{"compound": "Nb2ReZn", "space_group": "P4/mmm", "method": "r2SCAN meta-GGA", "calculated band gap [eV]": 0.00}
{"compound": "MgLa2TiO6", "space_group": "R-3", "method": "B3LYP", "calculated smallest direct gap [eV]": 5.262}
{"compound": "LiLa2CuO2S2", "space_group": "P-4m2", "method": "HSE06 hybrid DFT", "calculated smallest direct gap [eV]": 3.339}
{"compound": "Nb7Ir", "space_group": "I4/mmm", "method": "PET-OMat-S (machine-learned potential)", "shear modulus (Hill average) [GPa]": 51.00, "Young's modulus (Hill average) [GPa]": 140.8, "elastic constant C11 [GPa]": 259.9, "elastic constant C12 [GPa]": 188.0, "elastic constant C13 [GPa]": 142.7, "elastic constant C33 [GPa]": 295.6}
{"compound": "2H-silicon carbide", "space_group": "P6_3mc", "method": "HSE06 hybrid DFT", "calculated band gap [eV]": 3.18, "lab value": "band gap = 3.2 eV (2H)"}
{"compound": "GaInSb2Te6", "space_group": "Imm2", "method": "SevenNet-l3i5 (machine-learned potential)", "formation energy [eV/atom]": -0.11}
{"compound": "K2Ba2BiSb", "space_group": "P-4m2", "system": "biaxially strained by -2.25% in the (100) plane", "method": "CHGNet 0.3.0+D3(BJ) (machine-learned potential)", "volume [Å³/atom]": 45.5}
{"compound": "Cs2KMoBrF5", "space_group": "I4mm", "method": "HSE06 hybrid DFT", "density [g/cm³]": 3.910, "mean distance to the nearest neighbour [Å]": 2.376, "lattice constant a [Å]": 6.708, "lattice constant c [Å]": 10.87, "mean distance from Br to its nearest neighbour [Å]": 2.614, "mean distance from F to its nearest neighbour [Å]": 2.059}
{"compound": "Fe6SiGe2", "space_group": "P-62m", "method": "OFR2", "density of states within about 0.2 eV of the Fermi level [states/eV per atom]": 0.501, "spin polarisation near the Fermi level [%]": -52.24, "largest spin moment on one atom [μB]": 2.365}
{"compound": "LaNbAl4", "space_group": "F-43m", "method": "HSE06 hybrid DFT", "bulk modulus [GPa]": 100}
{"compound": "KCu3Se2", "space_group": "P-3m1", "system": "fixed RbCu3Se2 cell", "method": "evGW@r²SCAN", "calculated band gap [eV]": 2.17}
{"compound": "CaMnSe2O8", "space_group": "C2/m", "method": "r2SCAN meta-GGA", "volume [Å³/atom]": 14.1}
{"compound": "ZrTiPd", "space_group": "P4/nmm", "system": "+1.6% biaxial strain in (001), no Poisson relaxation", "method": "rev-vdW-DF2", "density of states within about 0.2 eV of the Fermi level [states/eV per atom]": 0.839, "energy relative to the unstrained cell [meV/atom]": 7.838, "mean in-plane stress, positive in tension [GPa]": 4.437}
{"compound": "Nb3B4", "space_group": "Immm", "system": "strained +4.5% in shear between [010] and [001]", "method": "r2SCAN meta-GGA", "lowest optical phonon at the zone centre (negative if imaginary) [cm⁻¹]": 197.0}
{"compound": "Pb3SrNb2O9", "space_group": "P-3m1", "method": "DFT-LDA", "formation energy [eV/atom]": -2.54}
{"compound": "K2NiF4-type rubidium tetrafluorozincate", "space_group": "I4/mmm", "method": "r2SCAN meta-GGA", "density [g/cm³]": 4.440, "mean distance to the nearest neighbour [Å]": 2.260, "lattice constant a [Å]": 4.133, "lattice constant c [Å]": 13.68, "mean distance from the Rb site to its 9 nearest neighbours [Å]": 2.892, "lab value": "a = 4.104, c = 13.28 Å (K2NiF4 type)"}
{"compound": "AgInTe2", "space_group": "I-42d", "method": "TASK", "calculated smallest direct gap [eV]": 0.946, "lab value": "smallest direct gap = 1.12 eV (300 K, absorption)"}
{"compound": "NaIrTe2", "space_group": "P6_3/mmc", "system": "biaxially strained by +0.75% in the (0001) plane", "method": "PBEsol+SOC", "calculated smallest direct gap [eV]": 0.391}
{"compound": "Cs4ZnSb2", "space_group": "R-3m", "system": "fixed Fr4ZnSb2 cell", "method": "GGA-PBEsol", "lowest optical phonon at the zone centre (negative if imaginary) [cm⁻¹]": 21.60}
{"compound": "YSc2In3S6", "space_group": "C2/m", "method": "GGA-PBEsol", "hole mass (harmonic mean over directions) [m_e]": 0.259, "shear modulus (Hill average) [GPa]": 29.59, "Young's modulus (Hill average) [GPa]": 74.60, "Poisson's ratio (Hill average)": 0.260, "longitudinal speed of sound in a polycrystal [km/s]": 4.559}
{"compound": "RuRh", "space_group": "Pmma", "method": "HSE06 hybrid DFT", "density of states within about 0.2 eV of the Fermi level [states/eV per atom]": 0.852, "mean Fermi velocity [10⁵ m/s]": 5.043}
{"compound": "Sc2InGaN4", "space_group": "R-3m", "method": "HSE12", "calculated band gap [eV]": 3.27}
{"compound": "MgZnYSi2", "space_group": "Pmmm", "method": "r²SCAN-L", "remark": "doubtful: the cell and its end members may not have kept one structure", "energy of mixing from Mg2YSi2 and Zn2YSi2 in the P4/mmm structure [meV/atom]": -14.10}
{"compound": "CaMg3Se4", "space_group": "Cm", "system": "-3.6% uniaxial strain along [010]", "method": "r2SCAN meta-GGA", "volume [Å³/atom]": 28.0}